With the study of adsorption in HSE06+D4 (starting from r²SCAN's structures), we obtain for the ZrAuAl2(111) surface [P4/mmm] an energy of adsorption of COOH from the D4-corrected HSE06 hybrid functional of -1.70 eV, a COOH adsorption energy minus HCOO adsorption energy using HSE06 with Grimme's D4 dispersion correction of 1.36 eV and an energy of adsorption of HCOO from the D4-corrected HSE06 hybrid functional of -3.06 eV.